r²SCAN run on Pd5Sr6 (No. 71) finished: reflectivity (450 nm) = 47 %, reflectivity (550 nm) = 56 %, reflectivity (633 nm) = 58 %, reflectivity (650 nm) = 59 %
r²SCAN run on GaZnNi2 (No. 123) finished: reflectivity (450 nm) = 39 %, reflectivity (550 nm) = 48 %, reflectivity (633 nm) = 54 %, reflectivity (650 nm) = 56 %
r²SCAN+U run on RbCr4O8 (I4/m) finished: reflectivity (450 nm) = 14 %, reflectivity (550 nm) = 12 %, reflectivity (633 nm) = 7 %, reflectivity (650 nm) = 7 %
r²SCAN run on CoWP (No. 11) finished: reflectivity (450 nm) = 51 %, reflectivity (550 nm) = 52 %, reflectivity (633 nm) = 53 %, reflectivity (650 nm) = 52 %
r²SCAN+rVV10 run on PmPo (No. 225) finished: reflectivity (450 nm) = 22 %, reflectivity (550 nm) = 14 %, reflectivity (633 nm) = 26 %, reflectivity (650 nm) = 29 %
r²SCAN run on Pd3HfSc2Ge3 (No. 38) finished: reflectivity (450 nm) = 44 %, reflectivity (550 nm) = 45 %, reflectivity (633 nm) = 50 %, reflectivity (650 nm) = 49 %
r²SCAN run on SnPd2Mg8 (No. 12) finished: reflectivity (450 nm) = 77 %, reflectivity (550 nm) = 77 %, reflectivity (633 nm) = 77 %, reflectivity (650 nm) = 77 %
r²SCAN run on CuY2 (No. 62) finished: reflectivity (450 nm) = 43 %, reflectivity (550 nm) = 52 %, reflectivity (633 nm) = 55 %, reflectivity (650 nm) = 55 %
r²SCAN run on Sr3Ni3Zn (Cmcm) finished: reflectivity (450 nm) = 50 %, reflectivity (550 nm) = 50 %, reflectivity (633 nm) = 52 %, reflectivity (650 nm) = 53 %
r²SCAN run on AuMnY2C (No. 123) finished: reflectivity (450 nm) = 43 %, reflectivity (550 nm) = 47 %, reflectivity (633 nm) = 42 %, reflectivity (650 nm) = 41 %
r²SCAN run on Mg3Gd5 (No. 123) finished: reflectivity (450 nm) = 51 %, reflectivity (550 nm) = 55 %, reflectivity (633 nm) = 55 %, reflectivity (650 nm) = 55 %
r²SCAN run on Ir2MnNb (No. 123) finished: reflectivity (450 nm) = 58 %, reflectivity (550 nm) = 58 %, reflectivity (633 nm) = 58 %, reflectivity (650 nm) = 58 %
r²SCAN run on LaSc2Pt4Al (R-3m) finished: reflectivity (450 nm) = 41 %, reflectivity (550 nm) = 65 %, reflectivity (633 nm) = 68 %, reflectivity (650 nm) = 67 %
r²SCAN run on Cu3Pt2Sc4 (No. 164) finished: reflectivity (450 nm) = 39 %, reflectivity (550 nm) = 55 %, reflectivity (633 nm) = 61 %, reflectivity (650 nm) = 62 %
r²SCAN+rVV10 run on Sc2K2Sb2S (No. 139) finished: reflectivity (450 nm) = 43 %, reflectivity (550 nm) = 34 %, reflectivity (633 nm) = 30 %, reflectivity (650 nm) = 30 %
r²SCAN run on GaRhNb2 (No. 47) finished: reflectivity (450 nm) = 57 %, reflectivity (550 nm) = 55 %, reflectivity (633 nm) = 58 %, reflectivity (650 nm) = 58 %
r²SCAN run on Y2PtSn (P21/m) finished: reflectivity (450 nm) = 40 %, reflectivity (550 nm) = 52 %, reflectivity (633 nm) = 54 %, reflectivity (650 nm) = 54 %
r²SCAN run on Pt2Y3Si3 (No. 63) finished: reflectivity (450 nm) = 44 %, reflectivity (550 nm) = 44 %, reflectivity (633 nm) = 50 %, reflectivity (650 nm) = 51 %
r²SCAN run on RhPdAl (I4mm) finished: reflectivity (450 nm) = 49 %, reflectivity (550 nm) = 63 %, reflectivity (633 nm) = 63 %, reflectivity (650 nm) = 62 %
r²SCAN run on Zn3Rh2NiMg3 (No. 189) finished: reflectivity (450 nm) = 56 %, reflectivity (550 nm) = 58 %, reflectivity (633 nm) = 62 %, reflectivity (650 nm) = 62 %
r²SCAN run on CuPdSrSb2 (No. 119) finished: reflectivity (450 nm) = 51 %, reflectivity (550 nm) = 44 %, reflectivity (633 nm) = 45 %, reflectivity (650 nm) = 45 %
r²SCAN run on YTiCo (P4/nmm) finished: reflectivity (450 nm) = 55 %, reflectivity (550 nm) = 43 %, reflectivity (633 nm) = 53 %, reflectivity (650 nm) = 54 %
r²SCAN run on SnIn2Pd2RhY3 (No. 38) finished: reflectivity (450 nm) = 47 %, reflectivity (550 nm) = 47 %, reflectivity (633 nm) = 47 %, reflectivity (650 nm) = 47 %
r²SCAN run on CuRhMo (No. 44) finished: reflectivity (450 nm) = 59 %, reflectivity (550 nm) = 60 %, reflectivity (633 nm) = 57 %, reflectivity (650 nm) = 58 %
r²SCAN run on Zn3MnZr4 (No. 123) finished: reflectivity (450 nm) = 50 %, reflectivity (550 nm) = 51 %, reflectivity (633 nm) = 52 %, reflectivity (650 nm) = 52 %
r²SCAN run on CaPt4Al6 (P-6m2) finished: reflectivity (450 nm) = 53 %, reflectivity (550 nm) = 54 %, reflectivity (633 nm) = 68 %, reflectivity (650 nm) = 70 %
r²SCAN run on Al9Mg2La (No. 166) finished: reflectivity (450 nm) = 76 %, reflectivity (550 nm) = 76 %, reflectivity (633 nm) = 76 %, reflectivity (650 nm) = 76 %
r²SCAN+rVV10 run on BiLa3PO (No. 11) finished: reflectivity (450 nm) = 31 %, reflectivity (550 nm) = 31 %, reflectivity (633 nm) = 30 %, reflectivity (650 nm) = 30 %
r²SCAN run on ErNiAl2 (Cmcm) finished: reflectivity (450 nm) = 53 %, reflectivity (550 nm) = 53 %, reflectivity (633 nm) = 56 %, reflectivity (650 nm) = 57 %
r²SCAN run on Rh4Sc5Y (No. 123) finished: reflectivity (450 nm) = 37 %, reflectivity (550 nm) = 46 %, reflectivity (633 nm) = 53 %, reflectivity (650 nm) = 54 %
r²SCAN run on Mg5Ca (No. 191) finished: reflectivity (450 nm) = 78 %, reflectivity (550 nm) = 79 %, reflectivity (633 nm) = 79 %, reflectivity (650 nm) = 78 %
r²SCAN run on InAuPtRh (No. 216) finished: reflectivity (450 nm) = 53 %, reflectivity (550 nm) = 51 %, reflectivity (633 nm) = 56 %, reflectivity (650 nm) = 56 %